| formula | space group | system | method | remark | result |
|---|---|---|---|---|---|
| W$_2$SnS$_4$Se$_2$ | - | point defect Cl$_\text{Se}$ (next to 1 Sn and 2 W) in a sheet, 16.7% Cl | PBEsol | - | computed widest gap near the Fermi level 0.296 eV; computed gap between filled and empty levels 0.000 eV |
| Ru$_3$Rh$_2$CoAl$_6$ | Immm, no. 71 | (001) face, 18.8 Å film | N12 | - | work function 4.50 eV |
| FeCr$_2$Te$_4$ | C2/m, no. 12 | - | mBEEF | - | density of states within about 0.4 eV of the Fermi level 0.346 states/eV per atom; spin polarisation near the Fermi level 16.54 %; largest spin moment on one atom 3.295 μB |
| ordered Hf$_{0.8}$Ti$_{0.2}$N | I4/m, no. 87 | - | SevenNet-l3i5 (machine-learned potential) | - | bulk modulus 258 GPa |
| Rb$_2$YScS$_4$ | P$\bar{3}$m1, no. 164 | (11$\bar{2}$0) face, 5.9 Å film | HISS | - | computed band gap 3.14 eV |
| Co2AgCu | I4/mmm | (100) surface, 3.6 Å film | r²SCAN | - | work function 4.42 eV |
| HfZrTiTe$_6$ | P3m1, no. 156 | point defect Bi$_\text{Hf}$, 1 in 4 | rev-vdW-DF2 | - | density of states within about 0.4 eV of the Fermi level 0.411 states/eV per atom |
| V$_4$Nb$_2$MoWTe$_{16}$ | Amm2, no. 38 | - | LDA | - | magnetic moment 0.15 μB/atom |
| Sr$_2$Ag$_3$In$_4$Sn | P$\bar{4}$m2, no. 115 | neutral point defect v$_\text{Ag}$ (5-fold site), 30-atom cell, from the pure elements | r²SCAN | - | formation energy 0.80 eV |
| Ta$_5$W$_4$Pd | P4/mmm, no. 123 | - | EAM (force field) | without LO-TO splitting | highest zone-center phonon 175 cm-1 |
| Zr$_4$NiBi$_2$ | I4/mcm, no. 140 | (101) face, 6.9 Å film | r2SCAN+rVV10 | doubtful: it includes the strain energy of another functional's geometry | surface energy 1.64 J/m2 |
| IrZnGa | P$\bar{6}$2m, no. 189 | - | HSE06 | - | density of states within about 0.4 eV of the Fermi level 0.286 states/eV per atom |
| Ca$_3$MgO$_4$ | Cmmm, no. 65 | - | HSE06 | - | lattice constant a 6.603 Å; lattice constant b 9.329 Å; lattice constant c 3.303 Å |
| Mo$_3$Cr$_4$ | I4/mmm, no. 139 | (110) face, 6.3 Å film | HISS | - | density of states within about 0.2 eV of the Fermi level 0.564 states/eV per atom |
| TiNiSnS$_3$ | - | point defect As$_\text{Sn}$ in a sheet, 1 in 6 | LDA | - | density of states within about 0.4 eV of the Fermi level 0.406 states/eV per atom |
| BaIr$_2$ | P4$_3$32, no. 212 | (001) face, 10.0 Å film | HSE06 | doubtful: it includes the strain energy of another functional's geometry | surface energy 1.29 J/m2 |
| PtPd6Ag | P4/mmm | Ni substituting for Pt, 1 in 4 | PBEsol | doubtful | net spin moment of the cell 3.856 μB |
| GaAl2P2As | Cm | neutral As vacancy, 36-atom cell, from the pure elements | MACE-MPA-0 (machine-learned potential) | - | formation energy 3.22 eV |
| ordered In$_{0.2}$Ga$_{0.8}$P | R3m, no. 160 | neutral point defect v$_\text{Ga}$ (site 2 of 4), 30-atom cell | r2SCAN0 | - | computed widest gap near the Fermi level 1.628 eV; computed gap between filled and empty levels 0.000 eV |
| MoSi2-type Au$_2$Al | I4/mmm, no. 139 | - | r2SCAN+SOC | - | density of states within about 0.4 eV of the Fermi level 0.224 states/eV per atom |
| Zr3C2N | P-3m1 | (10-10) surface, 5.7 Å film | r²SCAN | - | density of states within about 0.2 eV of the Fermi level 0.590 states/eV per atom |
| Li2HgSnS3Te | Cm | - | r²SCAN | - | formation energy -0.80 eV/atom |
| HfZr$_2$MoC$_4$ | P$\bar{1}$, no. 2 | point defect Ge$_\text{C}$ (next to 2 Hf, 1 Mo and 3 Zr), 1 in 16 | r²SCAN | - | substitution energy 3.23 eV |
| MgZn$_2$Se$_3$ | I$\bar{4}$m2, no. 119 | - | PBEsol+D3 | - | electron effective mass 0.12 m_e |